- RhBiS (space group P213, cubic): HSE06 computed smallest direct gap 1.318 eV
- CaCuAl (space group P4/nmm, tetragonal), at the lattice parameters of CaPtAl: HSE06 computed band gap 0.0 eV
- quaternary Heusler CrFeCoGe (space group F-43m): LDA density of states within about 0.2 eV of the Fermi level 0.803 states/eV per atom, mean Fermi velocity 1.424 10⁵ m/s, spin polarisation near the Fermi level 95.74 %, largest spin moment on one atom 1.579 μB
- In2GaAsBi2 (space group I-4m2), on the lattice of In2GaAsSb2: HSE06 (remark: without LO-TO splitting) highest zone-center phonon 215 cm⁻¹
- In4HgSeTe2 (space group P2/m, monoclinic): PET-MAD-S 1.6 (machine-learned potential) lowest optical phonon at the zone centre (negative if imaginary) 34.04 cm⁻¹
- In2Ga2PAs3 (space group P3m1, trigonal), P = 2 GPa: HSE06 lowest optical phonon at the zone centre (negative if imaginary) 40.08 cm⁻¹
- TiZnGa (space group P-6m2, hexagonal): r2SCAN phonon-limited resistivity at 300 K 33 μΩ cm
- Nb6GaBi (space group Pm-3, cubic): vdW-DF3-opt1 density of states within about 0.2 eV of the Fermi level 1.375 states/eV per atom
- AgGa2AsSe2 (space group I-4m2): r2SCAN+SOC volume 24 Å³ per atom
- ScAl4Sb5 (space group I-4, tetragonal): HISS computed band gap 2.1 eV
- benitoite-type BaSi4O9: PBEsol volume 12 Å³ per atom
- Li2InGaO4 (space group I-4, tetragonal), P = 12 GPa: HSE06 lattice constant a 4.321 Å, lattice constant c 9.049 Å, density 5.158 g/cm³, mean distance to the nearest neighbour 1.866 Å, shortest distance from O to its first shell of neighbours 1.829 Å, longest distance from O to its first shell of neighbours 2.017 Å
- Sc4S3O3 (space group C2), on the lattice of Ti4S3O3: PET-OMat-S (machine-learned potential) lowest optical phonon at the zone centre (negative if imaginary) -66.88 cm⁻¹
- Mg2V3O8 (space group P63mc, hexagonal), at the lattice parameters of Mg2Mo3O8: PBEsol magnetic moment 0.2 μB per atom
- VCr2 (space group I4/mmm, tetragonal): HSE06 volume 12 Å³ per atom
- Ag2InGaO4 (space group R-3m), 1 + 1 superlattice: PET-OMAD-S+D3(BJ) (machine-learned potential) shear modulus (Hill average) 32.11 GPa, Young's modulus (Hill average) 89.42 GPa, elastic constant C11 188.9 GPa, elastic constant C12 86.88 GPa, elastic constant C13 92.00 GPa, elastic constant C33 387.0 GPa
- In3Ga3P4Sb2 (space group P3m1, trigonal), +4.5% shear deformation between [11-20] and [1-100]: r2SCAN (remark: without LO-TO splitting) highest zone-center phonon 359 cm⁻¹
- CdY2O4 (space group Cmcm, orthorhombic): MACE-MPA-0 (machine-learned potential) formation energy -2.9 eV per atom
- Be4Zn4S7Se (space group P3m1, trigonal): r2SCAN static dielectric constant 8
- YGaSe3 (space group R3m, rhombohedral): HLE16 (remark: doubtful) mean electronic relative permittivity 6.777, long-wavelength refractive index (mean over directions) 2.603
- AuGaS2 (space group Cc, monoclinic): PBEsol formation energy -0.4 eV per atom
- Cu2YBiO6 (space group R3, rhombohedral): LDA (remark: doubtful: it includes the strain energy of another functional's geometry) formation energy -1.7 eV per atom
- CaPt3Al2 (space group P6/mmm, hexagonal): HSE06 volume 18 Å³ per atom
- VC2 (space group P6/mmm, hexagonal), at the lattice parameters of VB2: r2SCAN lowest optical phonon at the zone centre (negative if imaginary) -519.9 cm⁻¹